Computed values

With r²SCAN+rVV10, we obtain for SiMe3(NMe2) adsorbed on bare hexagonal La2O3(0001) (coverage 0.83 per nm², intact) a minimum N-La distance between adsorbate N and surface La of 2.90 angstrom, a largest adsorption-induced change in Si-N bond length of 0.045 angstrom, a largest adsorption-induced change in C-N bond length of 0.023 angstrom and a largest adsorption-induced change in Si-C bond length of -0.012 angstrom.